Simulation summary

Zr6IrCu5 (space group Cmmm), (010)-oriented surface, 6.8 Å thin film
functional: r2SCAN+SOC
work function φ: 3.72 eV

CoPt2Cu, (110) surface slab, approximately 8 Å thick, with Rh on the outermost Co sites
functional: r²SCAN
work function φ: 5.17 eV